{"formula": "monoclinic Bi1 O6 Pb2 Sc1(0 1 0) slab", "sg": "P2_1/c, no. 14", "case": "film 8.8 angstroms in thickness", "xc": "N12", "calculated smallest direct gap [eV]": 1.282}
{"formula": "Ca4IrO6", "sg": "R-3c", "case": "Mn substituting for Ir, 1 in 4", "xc": "r2SCAN meta-GGA", "total magnetic moment per cell [μB]": 6, "largest local magnetic moment (spin contribution) [μB]": 2.623}
{"formula": "Ga4SeS3", "sg": "C2/m", "xc": "r2SCAN+D3(BJ)-ATM", "heat of formation [eV per atom]": -0.8}
{"formula": "Nb3V3IrAu", "sg": "R3", "xc": "HSE06 hybrid DFT", "longitudinal sound speed in the polycrystalline material [km s⁻¹]": 5.660, "polycrystalline shear wave velocity [km s⁻¹]": 2.960, "Debye temperature from elastic wave velocities [K]": 395.7}
{"formula": "orthorhombic ordered Ba0.75Ca0.25Te", "sg": "Cmmm, no. 65", "xc": "HSE06 hybrid DFT", "calculated bandgap [eV]": 2.3}
{"formula": "orthorhombic As1 Cd1 P1 Sr2", "sg": "Cmc2_1, no. 36", "xc": "r2SCAN+D4", "electron effective mass m* [m0]": 0.17}
{"formula": "monoclinic Cu2 Hf1 Se2 Te1(1 1 0) slab", "sg": "C2/m, no. 12", "case": "film 3.8 angstroms in thickness", "xc": "r2SCAN+rVV10", "remark": "doubtful: it includes the strain energy of another functional's geometry", "surface energy σ [J m-2]": 0.5}
{"formula": "chalcopyrite zinc silicon nitride", "case": "In at the Zn position (In_{Zn}), site fraction 1/8", "xc": "HSE06 hybrid DFT", "calculated largest gap near E_F [eV]": 4.006, "calculated energy gap between occupied and unoccupied states [eV]": 0.000}